RPBE predicts that a 3-atom Sn cluster on Ir(111) (lowest form found, unreacted with the surface) (remark: the same calculation in r2SCAN+rVV10 missed its lab check) has an energy per atom to break the cluster up completely into isolated adatoms on the surface of 0.02 eV, an energy to remove one atom from the cluster as an isolated adatom of 0.01 eV and an E_b = (E_slab + n E_atom − E_cluster/slab)/n of 4.10 eV.
r2SCAN predicts that copper in an interstitial position in α-Al2O3 (R-3c, #167) (total magnetic moment 1 μB for q = 0 and 0 μB for q = -1, metastable configuration at q = 0) (remark: one charge is never the lowest (negative U)) has a mass-weighted atomic displacement between the relaxed 0 and -1 charge states of 4.18 amu^½ Å and a maximum atomic displacement between charge states 0 and -1 of 0.66 Å.
r2SCAN predicts that Be interstitial at a threading edge dislocation in AlN (P63mc, #186) (Burgers vector 1/3⟨11-20⟩, line along [0001], glide plane (1-100), core structure: 4 ring, one defect per 10.0 Å of line) (remark: this method missed its lab check in Si; the clean core has a lower form, which was corrected for) has a defect–dislocation binding energy at midgap E_F, q = 0 at the core and q = +2 in the bulk, positive for attraction of 4.57 eV, a segregation energy to the dislocation for charge state +2, sign chosen so that positive means attraction of 2.56 eV, a segregation energy to the dislocation for charge state +1, sign chosen so that positive means attraction of 4.27 eV and a segregation energy to the dislocation for charge state 0, sign chosen so that positive means attraction of 6.54 eV.
HSE06 on r2SCAN geometries predicts that a Zn atom (bonded to 4 O; 3.72 Å from the defect) (the higher in coupling of 2 such) at interstitial H (charge -1; as a hydroxyl; nearest metals Ga at 2.3 Å, Ga at 2.5 Å, Ga at 2.5 Å, Zn at 3.0 Å and Zn at 3.5 Å) in a-GaZnO (Ga:Zn = 1:2) (remark: such values missed their lab check; a learned potential made the glass; metals trap two of the electrons, and in HSE06 such forms are almost never as stable as charge +1) has a ⁶⁷Zn NMR quadrupolar coupling parameter C_Q of 30.8 MHz.
r2SCAN gives Au interstitial at the Lomer dislocation in Si (Fd-3m, #227) (Burgers vector 1/2⟨110⟩, line along ⟨110⟩, glide plane (001), core structure: 5/7 ring, one defect per 15.4 Å of line) (remark: this method missed its lab check; the crystal between the cell's cores is strongly sheared) a defect–dislocation binding energy at midgap E_F, q = 0 at the core and q = +1 in the bulk, positive for attraction of 1.92 eV, a segregation energy to the dislocation for charge state +1, sign chosen so that positive means attraction of 1.86 eV, a segregation energy to the dislocation for charge state 0, sign chosen so that positive means attraction of 2.21 eV and a segregation energy to the dislocation for charge state -1, sign chosen so that positive means attraction of 2.45 eV.
r2SCAN+rVV10 predicts that the reaction O-WF3(OH)2* + H2O → O-WF2(OH)3* + HF (co-reactant's ligand exchange; following O-H* + WF6 → O-WF5* + HF and then O-WF5* + H2O → O-WF4(OH)* + HF and then O-WF4(OH)* + H2O → O-WF3(OH)2* + HF; the grafted W is bonded to one O of the surface) on α-cristobalite SiO2(101) with a single-silanol density of 4.9 nm⁻² (simulation cell of area 1.63 nm²) has an E_HOMO (slab, vs. vacuum, after reaction, any gas product removed) of -8.02 eV, a lowest unoccupied orbital energy of the slab on the vacuum scale after the step, once any gaseous product has left of -4.00 eV and a reaction-induced change in the cell's outward surface dipole, with any gaseous byproduct removed, relative to the surface before the step of 0.61 e Å.
RPBE//r2SCAN+rVV10 gives a neutral Bi atom on Si's site in clean Si(001)-(2×1) capped with a single atomic layer of P (surface supercell of 2.36 nm²) (remark: r2SCAN+rVV10 missed its lab check; includes a rearrangement of the surface) a ΔE(9→3) under a dimer row, negative when favorable of 0.38 eV.
r2SCAN gives an Sb atom inserted into amorphous MoN (seeded in the largest open-volume sites and relaxed, site-averaged) (remark: this method missed its lab check; a learned potential made the glass; some hops end in hardly any well; single hops understate the barrier to diffusion) a min E_m (single hop) of 2.24 eV.
one-shot HSE06 on r2SCAN+rVV10 orbitals and geometries predicts that a free-standing (110) film of 10 cation layers cut from zinc blende (F-43m) ZnO (planes indexed in a 4.5 × 4.5 × 4.5 Å lattice, (2×2) surface mesh, loading of 3 H2O/58 Å² on each face) (remark: not checked against measurements; sensitive to the arrangement of H; the k-mesh can miss a band edge) has a mean IE of the two faces of 5.88 eV, an electron affinity χ (two-surface average) of 3.12 eV and a calculated band gap (counting any surface states) of 2.8 eV.
rev-vdW-DF2 gives bond scission in MoBr4* yielding MoBr3* + Br* on Si-terminated Mo3Si(110) after adsorption of an additional 8.9 Si atoms nm⁻² (A = 1.35 nm²) (remark: the saddle has no imaginary mode on a rigid slab) a d(Mo–Br) at the transition state for the bond being cleaved of 3.06 Å, a net QTAIM charge on the adsorbate in the transition state of -1.27 e and an E_ZPE(TS) − E_ZPE(IS) of 0.00 eV.
G0W0@ωB97X-D3(BJ)//ωB97X-D3(BJ) predicts that gaseous Fe(chd)(CO)3 (name: tricarbonyl(1,3-cyclohexadiene)iron) (remark: not checked against measurements) has a BE of occupied level 25 (levels counted from the highest, degeneracies grouped) of 26.5 eV and a BE of occupied level 26 (levels counted from the highest, degeneracies grouped) of 34.5 eV.
HSE06 predicts that C on O's site in rutile SnO2 (P42/mnm) (net spin 1 μB at charge +5 and 0 μB at charge +4, in a metastable form at charge +5) (remark: it has rearranged away from the named sites; one charge is never the lowest (negative U); the same atoms are lower as another defect; an unsure charge correction) has a (5+/4+) defect level above the top of the valence band of 0.69 eV and a (5+/4+) defect level below the bottom of the conduction band of 2.17 eV.
transition-state theory with Eckart tunneling on r2SCAN-D4//ωB97X-D3(BJ) gives the gas-phase protolysis Rh(CH2CHCHCH2)Cp + HI → Rh(CH2CHCHCH2)I + CpH (remark: the same calculation in ωB97M-V missed its lab check on rates) a log10 rate constant (cm3 molecule-1 s-1, 100 °C, high-P limit) of -20.9, a log10 rate constant (cm3 molecule-1 s-1, 200 °C, high-P limit) of -19.4, a log10 rate constant (cm3 molecule-1 s-1, 300 °C, high-P limit) of -18.5 and a log10 rate constant (cm3 molecule-1 s-1, 400 °C, high-P limit) of -17.8.
r2SCAN molecular dynamics predicts that the recoil ejection of HfCl from the surface of monoclinic HfO2(-111), starting from the bare surface, with 2 Cl put in place of O at 0.8 per nm² (single trajectory, E_recoil = 19.76 eV, HfCl with its bridging ligands kicked collectively along the outward normal, 6 Hf–O + 1 Cl–Hf bonds to the surface, Hf depth 2.45 Å below the top atom, cell area 1.31 nm², 0 K, leaving fragment = kicked atoms + ligands still attached − any lost) has a m_sph of the departing fragment at t = 13.88 fs of 0.00 μB, a m_sph of the departing fragment at t = 25.47 fs of 0.00 μB, a m_sph of the departing fragment at t = 40.42 fs of 0.00 μB, a m_sph of the departing fragment at t = 56.65 fs of 0.00 μB, a m_sph of the departing fragment at t = 73.54 fs of 0.00 μB and a m_sph of the departing fragment at t = 93.47 fs of 0.00 μB.
LAK on r2SCAN geometries predicts that an O atom (bonded to 1 In and 2 Ga; 3.14 Å from the defect) at an O vacancy with two H 4.0 and 5.8 Å away (charge +2; as one H on metal and a hydroxyl; the missing O was bonded to 3 Ga; the metals nearest to the vacant site are Ga at 2.1 Å, Ga at 2.2 Å, Ga at 2.6 Å, Ga at 2.8 Å and Ga at 3.0 Å) in a-InGaO (In:Ga = 1:5) (remark: such values missed their lab check; a learned potential made the glass; includes a lasting rearrangement of the glass) has a ¹⁷O quadrupolar coupling constant C_Q of 5.09 MHz.
rev-vdW-DF2//r2SCAN+rVV10 gives the reaction Hf(Me2amd)2* + F* + H(Me2amd)(g) → Hf(Me2amd)3* + HF(g) (Me2amd = N,N'-dimethylacetamidinate) at a top Hf atom (originally bonded to 6 F; already out on the surface, 6.3 Å from its lattice site) on fluorinated monoclinic HfO2(-111) surface at a F coverage of 18.3 nm⁻² (after surface restructuring, in a cell of 1.31 nm²) (remark: not checked against measurements; includes a rearrangement of the surface; the surface has many rebuilt forms, and lower ones may exist; the surface is metastable, as it has a lower form) an energy change on ligand uptake of 0.60 eV.
LAK on r2SCAN geometries gives an H atom (neighbours Ga at 1.54 Å (which has 3 O); nearest O at 2.64 and 2.77 Å) at an O vacancy with one H 2.3 Å away (charge 0; as H on metal; the missing O was bonded to 2 Ga and 1 Zn; the metals nearest to the vacant site are Ga at 1.6 Å, Zn at 2.6 Å, Ga at 2.9 Å, Zn at 3.4 Å and Ga at 3.4 Å) in amorphous indium gallium zinc oxide with an atomic ratio of In:Ga:Zn = 2:3:1 (remark: not checked against measurements; a learned potential made the glass; this form is never the stable one in HSE06) a ¹H isotropic hyperfine coupling constant of 41.1 MHz, a ¹H HFCC (smallest-magnitude principal component) of 37.5 MHz, a ¹H A-tensor principal value (middle by absolute value) of 38.6 MHz and a ¹H hyperfine coupling tensor principal component (largest in magnitude) of 47.3 MHz.
one-shot HSE06 on r2SCAN+rVV10 orbitals and geometries predicts that a substrate-free HfO2 film 6 cation layers thick, cut parallel to the (101) plane of the tetragonal P42/nmc crystal (indexed on a 3.6 × 3.6 × 5.2 Å cell, with 2 H2O taken up on each face, doped with 1 Al for Hf and 1 interstitial H per 45 Å² cell, dopants in the second cation layer at the face with the lower vacuum level before doping) (remark: the same calculation in r2SCAN+rVV10 missed its lab check; the doped film is only metastable; the doped film is only metastable with the dopants in the middle) has a ΔE_seg vs. mid-slab site (< 0 if segregation is favored) of -0.391 eV per Al.
harmonic transition-state theory on optB88-vdW//rev-vdW-DF2 gives Cl loss from adsorbed ScCl3 to give ScCl2* and Cl* on the Al/Sc termination of Al3Sc(111) after preadsorption of 5.2 C2H5/nm² (A = 1.16 nm²) (remark: the same calculation in rev-vdW-DF2 missed its lab check on clean surfaces' barriers; the saddle has no imaginary mode on a rigid slab; the layer rearranges into a higher form than its reference, and a lower one may exist; getting through the layer probably has a higher barrier; may be too fast, as any rise to the separated fragments isn't counted) a log10 of the forward rate coefficient in s⁻¹ at 200 °C of 4.3, a log10 of the forward rate coefficient in s⁻¹ at 300 °C of 5.6, a log10 of the forward rate coefficient in s⁻¹ at 400 °C of 6.5 and a log10 of the reactive sticking coefficient at 300 °C, neglecting site blocking by the layer of -0.2.
HSE06-D3//r2SCAN+rVV10 predicts that Ta(NtBu)(NEt2)3 adsorbed on a free monolayer of WSe2 (adsorbed as the whole molecule, 0.66 per square nanometre) (remark: not checked against measurements) has an E_slab+ads − E_slab − E_ads,free of -1.54 eV.
PBEsol gives randomly placed Ti atoms on Ru sites in Ru (P63/mmc) (6.2 per 100 lattice sites) a shortest Ti–Ti distance of 2.77 Å, a d_min(Ti–Ru) of 2.55 Å and a shortest Ru–Ru distance of 2.56 Å.
ωB97M-V//r2SCAN+rVV10 predicts that GaMe3 adsorbed on fluorinated MgO(111), with 13.1 bridging F per nm² (adsorbed as the whole molecule, 1.09 per square nanometre) (remark: not checked against measurements) has an E_slab+ads − E_slab − E_ads,free of -0.43 eV.
r2SCAN+rVV10 predicts that polar Pca2₁ ZrO2 with cation-site fractions of 3.12% Ba and 6.25% Ta (fully relaxed, single Zr29Ta2BaO64 SQS) has a mean polar off-site displacement of the anion sublattice from fluorite of 0.292 Å.
r2SCAN+rVV10 predicts that the band of the antisymmetric B-H stretch of BH2 bonded to B and N (2 modes per cell) at the reacting site after the step N-H* + B2H6 → N-B2H5* + H2 on β-Si3N4(0001) surface terminated with 6.0 NH2 and 6.0 NH per nm² (simulation cell of 1.5 nm²) (remark: such values missed their lab check in r2SCAN+rVV10; the product may have lower forms) has a lower end of the band's harmonic frequency range of 2579 cm⁻¹ and a maximum harmonic wavenumber among the band's modes of 2591 cm⁻¹.
HSE06 on r2SCAN+rVV10 geometries predicts that polar Pca2₁ HfO2 with cation-site fractions of 6.25% Mg and 12.5% Ta (fully relaxed, single Hf26Ta4Mg2O64 SQS) (remark: not checked against measurements) has a calculated band gap (counting any defect levels) of 5.0 eV.
HSE06 (relaxed in HSE06) gives an interstitial O2 molecule in amorphous In-Ga-Zn oxide (In:Ga:Zn = 3:1:1) (at the edge of a void, where it stays an S = 1 O2 molecule at net charge 0, neither O attached to a metal, electron chemical potential at the CBM, O2 gas reservoir) (remark: a learned potential made the glass; not checked against measurements, and a related check on crystals missed; without dispersion; one site in one model; includes a lasting rearrangement of the glass) a formation energy of the defect in the -2 charge state of 0.09 eV.
PBE0-D3(BJ)/SMD//B3LYP-D4 with 12 explicit outer waters predicts that the reaction [Zn(H2O)6]²⁺ + C4H13N3 ⇌ [Zn(C4H13N3)(H2O)3]²⁺ + 3 H2O in aqueous solution (ligand, in any protonation state: diethylenetriamine) (remark: the same calculation in ωB97M-V/SMD missed its lab check; the method's mean absolute error on like measurements is 3.3 log units) has a lg K for complex formation at 25 °C of 14.2.
harmonic transition-state theory on optB88-vdW//rev-vdW-DF2 gives H abstraction from HCOOH* forming HCOO* and H* on Rh(111) functionalized with 1.9 acac per nm² (1.57 nm² cell, acac: acetylacetonate) (remark: the same calculation in rev-vdW-DF2 missed its lab check on clean surfaces' barriers; any barrier to entering the layer is left out) a log10 of the reactive sticking coefficient at 300 °C, neglecting site blocking by the layer of 0.0.
HSE06 on r2SCAN geometries predicts that an O atom (neighbours Ga at 1.88 Å (which has 5 O), Zn at 1.88 Å (4 O), Zn at 1.92 Å (4 O); 3.15 Å from the defect) at interstitial H (charge -1; as H on metal; nearest metals Zn at 1.6 Å, Zn at 1.9 Å, Zn at 2.7 Å, Ga at 2.9 Å and Zn at 3.3 Å) in amorphous indium gallium zinc oxide with an atomic ratio of In:Ga:Zn = 1:3:6 (remark: such values missed their lab check; a learned potential made the glass; usually not the lowest form at this charge; includes a lasting rearrangement of the glass) has a ¹⁷O quadrupolar coupling constant C_Q of 5.95 MHz and a η_Q of 0.11.
r2SCAN-D4//ωB97X-D3(BJ) predicts that the gas-phase dissociation GeF(hmds) → Ge(hmds) + F (hmds: bis(trimethylsilyl)amido) (remark: not checked against measurements) has a BDE(0 K) of 5.54 eV.
HSE06 predicts that O-site N near the a-Al2O3/a-InGaZnO4 interface (6.6 Å deep in the a-InGaZnO4 layer measured from interface 2, bonded to 2 Ga, 1 In and 1 Zn) (remark: one site in one model; a metastable level; the glass itself may hold the carrier; includes a wider rearrangement of the stack; not converged with the cell's size; an unsure charge correction; its depth differs with its charge; this method missed its lab check; includes rebonding) has a Franck–Condon (vertical) transition level from charge +1 to +2, above E_v of a-InGaZnO4 of 0.18 eV, an E_relax after vertical transition (+1 → +2) of 1.75 eV and a ΔQ between the relaxed geometries of charge states +2 and +1 of 13.8 amu^½ Å.
DD-RSH-CAM gives Pd on Sb's site in BiSbTe3 (P2/m) (an ordered alloy) (remark: a charge may not be stable; a further charge may be stable; this method missed its lab check) a lowest value of q among the stable charge states of -3 e.